| formula | system | functional | remark | N(E) within ~0.2 eV of E$_{F}$ [states/eV per atom] | largest local spin magnetic moment μ$_{spin}$ [μ_B] |
|---|---|---|---|---|---|
| vanadium diselenide | freestanding sheet | DFT (PBE) | doubtful | 0.483 | 0.735 |